Calculated properties

Within ωB97M-V/SMD//B3LYP-D4 with no outer waters, [WO₂(C₆H₅O)(OH)(H₂O)₂]⁰(aq) (distorted octahedral, singlet, ligand bound by 1 phenolic O; ligand, in any protonation state: phenolate) is found to have a Wiberg bond order from W to the ligand's phenolic O of 0.69, a lowest Wiberg bond order from W to oxo of 1.63, a highest Wiberg bond order from W to oxo of 1.67, a Wiberg bond order from W to hydroxide of 0.77, a lowest Wiberg bond order from W to water of 0.20 and a highest Wiberg bond order from W to water of 0.21. The etch step (*Ge)SiF3 + *Ge-F → *Ge + *Ge + SiF4(g) (SiF4 leaving, with a neighbour's F; once the site has reacted with 2 F2) on Si0.5Ge0.5(100)-(2×1), with one F on each dimer atom (at a site where one Si atom starts bonded to F at 1.56, F at 1.59, F at 1.59, Ge at 2.36 Å, 1.22 nm² cell) was studied in transition-state theory on HSE06-D3(BJ)//r²SCAN+rVV10 (remark: r2SCAN+rVV10 missed its lab check on barriers; one random arrangement of the alloy), where its log10 of the rate constant of crossing the barrier in s⁻¹ (25 °C) equals 2.1, its log10 of the rate constant of crossing the barrier in s⁻¹ (250 °C) equals 6.7 and its log10 of the rate constant of crossing the barrier in s⁻¹ (600 °C) equals 9.1. Within DFT-r2SCAN, a nearest-neighbor F_O–Mg_Al pair in α-Al₂O₃ (space group R3̄c, rhombohedral) (charge 0, atom: F with 3 Al at 1.88 to 2.17 Å and 1 Mg at 1.98 Å, part of the defect) is found to have a Bader charge of F (ground state) of -0.92 e. Within r²SCAN-D4/SMD//B3LYP-D4, HF-mediated Si–N bond cleavage in the Si(NHSiH₃)₂(NH₂)-NHSiH₃ cluster model of SiN_x in water (3 further explicit waters, etchant at 1 mol/L, associative path) (remark: this method missed its lab check; probably overstates the barrier, as another protonated group would leave first; ωB97M-V's Si-N barriers are far below those from measured etch rates) is found to have a Gibbs energy barrier at 25 °C (largest rise from the reactants or any minimum reached first) of 59.4 kJ/mol and a log10 of the Eyring rate per bond in s⁻¹ (25 °C, 1 mol/L of etchant) of 2.4.